Computed values

Within OFR2, the neutral He interstitial in YbB₂ [P6/mmm, no. 191] (periodic cell with 54 atoms) is found to have a DOS within ~0.4 eV of E_F of 0.340 states/eV per atom. Within hybrid DFT (HSE06), the (100) facet of AuAg₂SiSe₄ [I4̄2m, no. 121] (14.4 Å thick layer) is found to have an electron work function of 6.08 eV. Within DFT (r2SCAN), a substitutional Pd impurity at the Pt site in A15 Mo₃Pt [Pm3̄n, no. 223] (1/8 substitution) is found to have an a of 4.983 angstrom, a ⟨d_NN⟩ (dopant site, 12-fold coordination) of 2.780 angstrom and a per-atom volume change ΔV/V_0 of -0.101 %. A substitutional Ag impurity at the Ca site in CaNbO₃ [R3c, no. 161] (1/6 substitution) was studied in AM05 (remark: doubtful: it includes the strain energy of another functional's geometry), where its ΔE_sub equals 4.13 eV. A (001) slab of HfSnO₄ (thickness t ≈ 10 Å (ordered-cell indices)) was studied in HSEsol, where its calculated minimum direct energy gap equals 3.924 eV. Sc3AgAl3Ge2 [P31m] was studied in SOGGA, where its DOS within ~0.4 eV of E_F equals 0.491 states/eV per atom. BaAlP₂O₈ [P3̄m1, no. 164] was studied in LAK (remark: doubtful: it includes the strain energy of another functional's geometry), where its ΔE_f equals -2.83 eV/atom. A neutral Ag antisite on the Cu site in AgCu₂BiF₈ [I422, no. 97] (periodic cell with 24 atoms) was studied in r2SCAN+D3(BJ), where its total spin magnetic moment of the cell equals 2 Bohr magnetons and its maximum local spin moment equals 0.763 Bohr magnetons. A substitutional As impurity at the Te site (site 2 of 5) in Sb₄STe₅ [Pm, no. 6] (1/20 substitution) was studied in HSE06+D3(BJ) (remark: doubtful: it includes the strain energy of another functional's geometry), where its ΔE_sub equals 0.57 eV. AgAl₄InSe₈ [P4̄2m, no. 111] was studied in DFT (r2SCAN), where its bulk modulus K equals 38 GPa. Within DFT (r2SCAN), a substitutional Ga impurity at the Sn site (next to 3 S and 3 Se) in SnGe₂SSe₂ [P3m1, no. 156] (16.7% Ga doping) is found to have an a of 3.921 angstrom, a c of 21.43 angstrom, a ⟨d_NN⟩ (dopant site, 6-fold coordination) of 2.974 angstrom and a per-atom volume change ΔV/V_0 of -2.133 %. Within PET-OMat-S (machine-learned potential), Sc₂Ni₃Cu₃ [R32, no. 155] is found to have a V/N of 13.7 A^3/atom. In2PSb [P21/m] was studied in hybrid DFT (HSE06), where its DOS within ~0.2 eV of E_F equals 0.291 states/eV per atom. A substitutional Ir impurity at the W site in HfWSi [Pnma, no. 62] (1/8 substitution) was studied in DFT (r2SCAN), where its ΔE_sub equals -0.21 eV. A (112̄0) slab of GdPtP (thickness of about 10 Å, with substitution of the outermost Gd by La) was studied in DFT (r2SCAN), where its net magnetic moment μ equals 1.42 μB per atom. Within vdW-DF3-opt1, the neutral Sn vacancy in Zn₂SnSe₄ [I4̄2m, no. 121] (relative to the pure elements, supercell of 35 atoms) (remark: doubtful: it includes the strain energy of another functional's geometry) is found to have a ΔE_f of 2.67 eV.